r²SCAN+U predicts that Ra2MgNpO6 in Fm-3m has a magnitude of the spin contribution to the neptunium magnetic moment in the presence of SOC of 0.98 μB.
r2SCAN predicts that Cr2 Sc1 Se6 Tl3 in #12 has a magnitude of the spin contribution to the chromium magnetic moment in the presence of SOC of 2.97 μB and a total spin magnetic moment with spin-orbit coupling of 6.00 μB per formula unit.
r2SCAN gives Ge1 Na1 Np1 O5 in #15 a magnitude of the spin contribution to the neptunium magnetic moment in the presence of SOC of 1.69 μB.
r²SCAN+rVV10 predicts that Ac2 Ag1 S6 U1 in #146 has a magnitude of the spin contribution to the uranium magnetic moment in the presence of SOC of 1.08 μB.
r²SCAN+rVV10 gives Br6 Cu1 Os1 Tl1 in #149 a magnitude of the spin contribution to the copper magnetic moment in the presence of SOC of 0.30 μB, a magnitude of the spin contribution to the osmium magnetic moment in the presence of SOC of 0.84 μB and a total spin magnetic moment with spin-orbit coupling of 1.84 μB per formula unit.
r²SCAN+U predicts that Bi1 Cu1 O6 Te1 in #102 has a magnitude of the spin contribution to the copper magnetic moment in the presence of SOC of 0.73 μB.
r2SCAN gives Fe2 Ir1 Ni1 in #65 a magnitude of the spin contribution to the iron magnetic moment in the presence of SOC of 3.15 μB.
r²SCAN+rVV10 gives Ce2 Na3 Te6 Th1 in #12 a magnitude of the spin contribution to the cerium magnetic moment in the presence of SOC of 1.15 μB and a total spin magnetic moment with spin-orbit coupling of 2.63 μB per formula unit.
r2SCAN gives Eu1 Ir2 O12 Sr7 in #155 a magnitude of the spin contribution to the europium magnetic moment in the presence of SOC of 6.14 μB, a magnitude of the spin contribution to the iridium magnetic moment in the presence of SOC of 0.15 μB and a total spin magnetic moment with spin-orbit coupling of 6.97 μB per formula unit.
r²SCAN+U+rVV10 predicts that Br6 Hg1 Li2 Mn1 in #146 has a magnitude of the spin contribution to the manganese magnetic moment in the presence of SOC of 4.53 μB.
r2SCAN predicts that Ir1 O6 Sr3 in #1 has a magnitude of the spin contribution to the iridium magnetic moment in the presence of SOC of 1.09 μB.
r2SCAN predicts that O7 P2 Ta1 in #4 has a magnitude of the spin contribution to the tantalum magnetic moment in the presence of SOC of 0.40 μB and a total spin magnetic moment with spin-orbit coupling of 0.97 μB per formula unit.
r²SCAN+rVV10 gives At1 Gd1 Te1 in #59 a magnitude of the spin contribution to the gadolinium magnetic moment in the presence of SOC of 7.00 μB.
r2SCAN gives Mn23 Yb6 in #225 a magnitude of the spin contribution to the ytterbium magnetic moment in the presence of SOC of 0.15 μB and a total spin magnetic moment with spin-orbit coupling of 29.66 μB per formula unit.
r2SCAN gives Cr1 Pd6 Te1 in #123 a magnitude of the spin contribution to the chromium magnetic moment in the presence of SOC of 3.40 μB.
r²SCAN+rVV10 predicts that Cm2TeI2 in R-3m has an abs(ms) on Cm (SOC) of 6.70 μB.
r²SCAN+U gives Mn1 O8 Ta2 Zn1 in #5 a magnitude of the spin contribution to the manganese magnetic moment in the presence of SOC of 2.56 μB and a total spin magnetic moment with spin-orbit coupling of 3.00 μB per formula unit.
r²SCAN+U+rVV10 gives Cl8 Fe2 Fr3 in #12 a magnitude of the spin contribution to the iron magnetic moment in the presence of SOC of 3.72 μB and a total spin magnetic moment with spin-orbit coupling of 8.99 μB per formula unit.
r2SCAN predicts that Au3 Pd12 V1 in #123 has a magnitude of the spin contribution to the vanadium magnetic moment in the presence of SOC of 1.34 μB, a magnitude of the spin contribution to the palladium magnetic moment in the presence of SOC of 0.00 μB and a total spin magnetic moment with spin-orbit coupling of 0.00 μB per formula unit.
r²SCAN+U+rVV10 gives Tl2AgVCl6 in C2/m a magnitude of the spin contribution to the vanadium magnetic moment in the presence of SOC of 1.76 μB.
r2SCAN predicts that F6 Fr2 K1 Yb1 in #225 has a magnitude of the spin contribution to the ytterbium magnetic moment in the presence of SOC of 0.89 μB and a total spin magnetic moment with spin-orbit coupling of 0.92 μB per formula unit.
r2SCAN predicts that Mn1 Pd2 Te2 in #72 has a magnitude of the spin contribution to the manganese magnetic moment in the presence of SOC of 3.95 μB.
r2SCAN gives Mn1 Ni1 Sb2 in #164 a magnitude of the spin contribution to the manganese magnetic moment in the presence of SOC of 3.85 μB.
r²SCAN+rVV10 gives Li1 Pu1 Rb1 Te3 in #63 a magnitude of the spin contribution to the plutonium magnetic moment in the presence of SOC of 4.29 μB.
r2SCAN predicts that Na1 Np2 O8 Pa1 in #5 has a magnitude of the spin contribution to the neptunium magnetic moment in the presence of SOC of 1.63 μB.
r2SCAN predicts that Hf1 Li1 Mn1 S4 in #74 has a magnitude of the spin contribution to the manganese magnetic moment in the presence of SOC of 3.69 μB.
r²SCAN+U+rVV10 gives Al2 Br2 I6 Mn1 in #12 a magnitude of the spin contribution to the manganese magnetic moment in the presence of SOC of 4.62 μB.
r²SCAN+rVV10 gives K2 Pb1 Te4 U1 in #10 a magnitude of the spin contribution to the uranium magnetic moment in the presence of SOC of 2.04 μB.
r2SCAN gives Ba2 O6 Os1 Ru1 in #166 a magnitude of the spin contribution to the ruthenium magnetic moment in the presence of SOC of 0.15 μB and a magnitude of the spin contribution to the osmium magnetic moment in the presence of SOC of 0.82 μB.
r²SCAN+U gives Cr1 Np1 O6 Ra2 in #225 a magnitude of the spin contribution to the chromium magnetic moment in the presence of SOC of 2.46 μB and a magnitude of the spin contribution to the neptunium magnetic moment in the presence of SOC of 1.68 μB.
r2SCAN gives Cs3Tl2PuO6 in C2/m a magnitude of the spin contribution to the plutonium magnetic moment in the presence of SOC of 1.06 μB and a total spin magnetic moment with spin-orbit coupling of 0.96 μB per formula unit.
r²SCAN+rVV10 predicts that RbAlUS4 in P-1 has a magnitude of the spin contribution to the uranium magnetic moment in the presence of SOC of 1.81 μB and a total spin magnetic moment with spin-orbit coupling of 1.90 μB per formula unit.